First-principles data

wurtzite AlN alloyed with Ca and Hf at 16.7% and 16.7% of the cation sites, respectively (0 GPa, one Al$_{32}$Ca$_8$Hf$_8$N$_{48}$ quasirandom supercell, spatially uniform +P to −P switching through P6_3/mmc) was studied in HSE06 on r2SCAN+rVV10 geometries, where its theoretical electronic band gap (at the transition state) equals 2.02 eV.

Within HSE06 on r2SCAN+rVV10 geometries, Ca:HfO$_2$ in the antipolar Pbca phase, 3.12 cation% Ca, with compensating V_O on 1.56% of O sites (epitaxially strained to the (001) plane of the polar phase at +1% biaxial strain, in its own lowest-energy orientation, single Hf$_{31}$CaO$_{63}$ SQS) (remark: not checked against measurements) is found to have a theoretical electronic band gap (counting any defect levels) of 5.55 eV.

Within HSE06 on r2SCAN+rVV10 geometries, Pca2₁ ZrO$_2$ with Ga on 6.25% and Ta on 6.25% of the cation sites (0 GPa, one Zr$_{28}$Ga$_2$Ta$_2$O$_{64}$ quasirandom supercell, spatially uniform +P to −P switching, tetragonal pathway) is found to have a theoretical electronic band gap (at the transition state) of 5.42 eV.

Within HSE06 hybrid DFT, monoclinic (P21/c) Hf0.5Zr0.5O2 with V on 12.5% of the cation sites and N on 6.25% of the anion sites (stress-free, one quasi-random Hf14Zr14V4O60N4 cell) (remark: not checked against measurements) is found to have a theoretical electronic band gap (counting any defect levels) of 3.77 eV.

scandium-doped wurtzite AlN (16.7% of cation sites) ((0001) film with ε$_{xx}$ = ε$_{yy}$ = +3% in the film plane, one Al$_{40}$Sc$_8$N$_{48}$ SQS supercell, all dipoles reversed together via the layered hexagonal structure) was studied in HSE06 on r2SCAN+rVV10 geometries, where its theoretical electronic band gap (at the transition state) equals 3.28 eV.

(Er, F)-codoped TiO$_2$ in the α-PbO$_2$ structure (1 Er_Ti + 1 F_O in 8 f.u.) (most favorable arrangement found, P1 symmetry, no external stress) was studied in HSE06 on r2SCAN+rVV10 geometries (remark: not checked against measurements; the α-PbO2-type cell's phonons weren't tested; 4f levels left out), where its theoretical electronic band gap equals 4.33 eV.

Within DFT-LDA, t-ZrO$_2$:Y (P42/nmc) with 6.25% Y on the cation sublattice and 1.56% charge-compensating V_O on the O sublattice (epitaxially strained to the (111) plane of the polar phase at -3% biaxial strain, in its own lowest-energy orientation, single Zr$_{30}$Y$_2$O$_{63}$ SQS) (remark: not checked against measurements; the tetragonal cell is distorted, and is tetragonal only on average) is found to have a theoretical electronic band gap (counting any defect levels) of 3.98 eV.

Within HSE06 on r2SCAN+rVV10 geometries, ZrO$_2$ (polar orthorhombic Pca2₁) doped with Mg on 3.12% of the cation sublattice and charge-balanced by vacancies on 1.56% of O sites (epitaxially strained to the (001) plane of the polar phase at +1% biaxial strain, in its own lowest-energy orientation, single Zr$_{31}$MgO$_{63}$ SQS) (remark: not checked against measurements) is found to have a theoretical electronic band gap (counting any defect levels) of 5.16 eV.

Within r2SCAN+rVV10, Hf$_{0.5}$Zr$_{0.5}$O$_2$ (polar orthorhombic Pca2₁) doped with Gd on 12.5% of the cation sublattice and charge-balanced by vacancies on 3.12% of O sites ((111) thin film under +2% biaxial strain, one quasirandom Hf$_{14}$Zr$_{14}$Gd$_4$O$_{62}$ supercell) (remark: not checked against measurements; the polar phase is strongly distorted; 4f levels left out) is found to have a theoretical electronic band gap (counting any defect levels) of 4.11 eV.

polar o-ZrO$_2$ with 6.25% of the cations replaced by Ce ((001) film under -2% biaxial strain, one quasirandom Zr$_{30}$Ce$_2$O$_{64}$ supercell, lowest of the unconstrained polarization-reversal paths found, 32 f.u. reversed) was studied in HSE06 on r2SCAN+rVV10 geometries, where its theoretical electronic band gap (at the transition state) equals 4.13 eV.

Sc-doped wurtzite AlN (41.7% of cations replaced), dopants in full columns along [0001] (fully relaxed Al$_{28}$Sc$_{20}$N$_{48}$ supercell) was studied in r2SCAN+rVV10 (remark: the same calculation in HSE06 missed its lab check), where its theoretical electronic band gap (counting any defect levels) equals 3.33 eV.

Within DFT (PBEsol), wurtzite AlN alloyed with Zn and Zr at 4.17% and 4.17% of the cation sites, respectively (fully relaxed Al$_{44}$Zn$_2$Zr$_2$N$_{48}$ supercell, one special quasi-random structure) (remark: the same calculation in HSE06 missed its lab check) is found to have a theoretical electronic band gap (counting any defect levels) of 3.47 eV.

t-Hf$_{0.5}$Zr$_{0.5}$O$_2$:Ca (P42/nmc) with 3.12% Ca on the cation sublattice and 1.56% charge-compensating V_O on the O sublattice (epitaxially strained to the (001) plane of the polar phase at 0% biaxial strain, in its own lowest-energy orientation, single Zr$_{16}$Hf$_{15}$CaO$_{63}$ SQS) was studied in HSE06 on r2SCAN+rVV10 geometries (remark: not checked against measurements), where its theoretical electronic band gap (counting any defect levels) equals 5.57 eV.

Within HSE06 on r2SCAN+rVV10 geometries, polar orthorhombic (Pca21) ZrO2 with Sc on 3.12% of the cation sites and Ta on 3.12% of the cation sites (stress-free, one quasi-random Zr30ScTaO64 cell) (remark: not checked against measurements) is found to have a theoretical electronic band gap (counting any defect levels) of 5.25 eV.

Within HSE06 on r2SCAN+rVV10 geometries, t-HfO$_2$:Gd (P42/nmc) with 6.25% Gd on the cation sublattice and 1.56% charge-compensating V_O on the O sublattice (epitaxially strained to the (001) plane of the polar phase at +1% biaxial strain, in its own lowest-energy orientation, single Hf$_{30}$Gd$_2$O$_{63}$ SQS) (remark: not checked against measurements; the tetragonal cell is distorted, and is tetragonal only on average; 4f levels left out) is found to have a theoretical electronic band gap (counting any defect levels) of 5.87 eV.

tetragonal (P42/nmc) ZrO2 with Lu on 6.25% of the cation sites and compensating vacancies on 1.56% of the O sites (stress-free, one quasi-random Zr30Lu2O63 cell) was studied in r2SCAN+rVV10 (remark: not checked against measurements), where its theoretical electronic band gap (counting any defect levels) equals 4.36 eV.

ML BN atop polar ML CuInP$_2$Se$_6$ (polar layer strained into a √7×√7 on 1×1 coincidence cell at 19° rotation, its side without copper facing BN and its dipole pointing the opposite way) was studied in optB86b-vdW (remark: not checked against measurements), where its theoretical electronic band gap equals 0.75 eV.

Within HSE06 on r2SCAN+rVV10 geometries, polar o-ZrO$_2$ with 6.25% of the cations replaced by Ge (+2% biaxially strained (111) film, disorder represented by a single Zr$_{30}$Ge$_2$O$_{64}$ SQS, concerted polarization flip along the tetragonal pathway) (remark: the polar phase is strongly distorted; the tetragonal structure is distorted) is found to have a theoretical electronic band gap (at the transition state) of 5.50 eV.

B3-type AlN with cation-site occupancies of 16.7% Ca and 16.7% Si (fully relaxed Al$_{32}$Ca$_8$Si$_8$N$_{48}$ supercell, one special quasi-random structure) was studied in HSE06 on r2SCAN+rVV10 geometries (remark: this method missed its lab check), where its theoretical electronic band gap (counting any defect levels) equals 3.44 eV.

tetragonal (P42/nmc) ZrO2 with Si on 3.12% of the cation sites and uncompensated vacancies on 1.56% of the O sites (stress-free, one quasi-random Zr31SiO63 cell) was studied in HSE06 on r2SCAN+rVV10 geometries (remark: not checked against measurements), where its theoretical electronic band gap (counting any defect levels) equals 2.18 eV.

the 180° DW on (010) in o-ZrO$_2$ (Pca21) (with the tetragonal pattern reversed and the polar layers shifted by half a cell, strained across the polar axis by +1.5% along a and 0% along b) was studied in r2SCAN+rVV10 (remark: not checked against measurements), where its theoretical electronic band gap (of a single domain, on the supercell's k-mesh) equals 4.38 eV, its theoretical electronic band gap (with the walls, on the supercell's k-mesh) equals 4.25 eV, its VBM position relative to the single-domain VBM equals 0.07 eV and its conduction band offset relative to a single domain equals -0.06 eV.

Within HSE06 on r2SCAN+rVV10 geometries, wurtzite AlN with B on 6.25% of the cation sites (stress-free, one quasi-random Al45B3N48 cell, uniform polarization reversal through the layered hexagonal structure) is found to have a theoretical electronic band gap (at the transition state) of 4.42 eV.

Within HSE06 on r2SCAN+rVV10 geometries, Si-doped monoclinic HfO$_2$ (P21/c) with 6.25% of cation sites doped and uncompensated O vacancies on 3.12% of O sites (fully relaxed Hf$_{30}$Si$_2$O$_{62}$ supercell, one special quasi-random structure) (remark: not checked against measurements) is found to have a theoretical electronic band gap (counting any defect levels) of 3.13 eV.

the tetragonal P42/nmc phase of ZrO$_2$ with La (6.25% of cation sites) and Ga (6.25% of cation sites), charge-balanced by vacancies on 3.12% of the O sublattice (fully relaxed Zr$_{28}$La$_2$Ga$_2$O$_{62}$ supercell, one special quasi-random structure) was studied in HSE06 on r2SCAN+rVV10 geometries (remark: not checked against measurements), where its theoretical electronic band gap (counting any defect levels) equals 5.54 eV.

Within HSE06 on r2SCAN+rVV10 geometries, the 180° polarization domain wall on (21-30) in wurtzite-structure CuBr (IDB* inversion domain boundary, kinks every 2½ unit cells, wall step by motion of these kinks, biaxial strain of +3% normal to the c axis) (remark: not checked against measurements; small changes of the gap are unreliable) is found to have a theoretical electronic band gap (of a single domain, on the supercell's k-mesh) of 2.17 eV, a theoretical electronic band gap (with the walls, on the supercell's k-mesh) of 2.16 eV, a VBM position relative to the single-domain VBM of -0.04 eV and a conduction band offset relative to a single domain of -0.05 eV.

tetragonal (P42/nmc) Hf$_{0.5}$Zr$_{0.5}$O$_2$ doped with 6.25 at.% Ti (cation basis) (epitaxially strained to the (001) plane of the polar phase at 0% biaxial strain, in its own lowest-energy orientation, single Hf$_{15}$Zr$_{15}$Ti$_2$O$_{64}$ SQS) was studied in HSE06 on r2SCAN+rVV10 geometries (remark: not checked against measurements), where its theoretical electronic band gap (counting any defect levels) equals 5.17 eV.

Within HSE06 on r2SCAN+rVV10 geometries, wurtzite GaN alloyed with Mg and Zr at 4.17% and 4.17% of the cation sites, respectively (fully relaxed Ga$_{44}$Mg$_2$Zr$_2$N$_{48}$ supercell, one special quasi-random structure) (remark: this method missed its lab check) is found to have a theoretical electronic band gap (counting any defect levels) of 3.26 eV.

Within HSE06 hybrid DFT, monoclinic (P21/c) ZrO2 with Sn on 3.12% of the cation sites and uncompensated vacancies on 1.56% of the O sites (stress-free, one quasi-random Zr31SnO63 cell) (remark: not checked against measurements) is found to have a theoretical electronic band gap (counting any defect levels) of 3.39 eV.

Within r2SCAN+rVV10, antipolar orthorhombic (Pbca) ZrO$_2$ co-doped with 12.5 cat.% La and 12.5 cat.% Ta (fully relaxed Zr$_{24}$La$_4$Ta$_4$O$_{64}$ supercell, one special quasi-random structure) (remark: not checked against measurements) is found to have a theoretical electronic band gap (counting any defect levels) of 3.68 eV.

Within r2SCAN meta-GGA, antipolar orthorhombic (Pbca) HfO2 with Ni on 9.38% of the cation sites and compensating vacancies on 4.69% of the O sites (stress-free, one quasi-random Hf29Ni3O61 cell) (remark: not checked against measurements; an electronic state is unsure) is found to have a theoretical electronic band gap (counting any defect levels) of 1.50 eV.

Within HSE06 hybrid DFT, ZrO$_2$ (polar orthorhombic Pca2₁) doped with Sm on 12.5% of the cation sublattice and charge-balanced by vacancies on 3.12% of O sites (fully relaxed Zr$_{28}$Sm$_4$O$_{62}$ supercell, one special quasi-random structure) (remark: not checked against measurements; a more distorted form of the stress-free polar phase is lower; 4f levels left out) is found to have a theoretical electronic band gap (counting any defect levels) of 5.14 eV.

monoclinic (P21/c) Hf0.75Zr0.25O2 with uncompensated vacancies on 6.25% of the O sites (stress-free, one quasi-random Hf24Zr8O60 cell) was studied in DFT (PBEsol) (remark: not checked against measurements), where its theoretical electronic band gap (counting any defect levels) equals 0.79 eV.